Within r2SCAN, Sr2GdO4 (space group Pbam) is found to have a plasma frequency of 0.88 eV, a rms Fermi velocity of 1.30 ×10⁵ m/s, a resistivity times mean free path of 93.4 ×10⁻¹⁶ Ω m², a lowest plasma frequency of 0.57 eV, a highest plasma frequency of 1.23 eV and a resistivity times mean free path along best axis of 50.9 ×10⁻¹⁶ Ω m².

ScFeBC (space group P4/nmm) was studied in r2SCAN, where its energy of formation equals -0.46 eV/atom.

Within r2SCAN, Ce<sub>8</sub>VS<sub>17</sub> (space group C2/m) is found to have a site moments (V) of 1.52 μB.

Within HSE06, MgP<sub>4</sub>O<sub>11</sub> (space group P2<sub>1</sub>/c) is found to have a calculated band gap of 7.31 eV.

La<sub>3</sub>Pt<sub>2</sub>Zn<sub>2</sub>Ge<sub>4</sub> (space group Immm) was studied in r2SCAN, where its interband ε2 (3 eV) equals 15 and its interband ε2 (5 eV) equals 9.4.

Al<sub>2</sub>CO (space group R-3m) was studied in r2SCAN, where its mean electron mass equals 0.32 m_e.

Within r2SCAN shifted to the HSE06 gap, TbZn<sub>2</sub>PN<sub>4</sub> (space group I-42m) is found to have a refractive index at long wavelengths of 2.35, an electronic permittivity of 5.52, a refractive index at 589 nm of 2.42, a birefringence at long wavelengths of 0.097, a birefringence at 589 nm of 0.105 and a Abbe number of 25.

Within r2SCAN, Rb2Au3Tl (space group Pmma) is found to have a plasma frequency of 1.82 eV, a rms Fermi velocity of 6.56 ×10⁵ m/s, a resistivity times mean free path of 101 ×10⁻¹⁶ Ω m², a lowest plasma frequency of 1.46 eV, a highest plasma frequency of 2.34 eV and a resistivity times mean free path along best axis of 68.4 ×10⁻¹⁶ Ω m².

Mg<sub>14</sub>NiMnO<sub>16</sub> (space group Pmmm) was studied in r2SCAN+U shifted to the HSE06 gap, where its refractive index at 589 nm (along a) equals 1.76, its refractive index at 589 nm (along b) equals 1.79 and its refractive index at 589 nm (along c) equals 1.74.

Within r2SCAN, Y10Mn13C18 (space group I-43m) is found to have a states at the Fermi level of 0.098 per eV per atom.

Ba<sub>2</sub>LaCu<sub>4</sub>O<sub>8</sub> (space group Cmmm) was studied in r2SCAN, where its quadrupole coupling size (La) equals 59.7 MHz and its highest NQR line (La) equals 12.8 MHz.

CsRbCuP (space group P2<sub>1</sub>/m) was studied in r2SCAN+rVV10, where its energy of formation equals -0.41 eV/atom.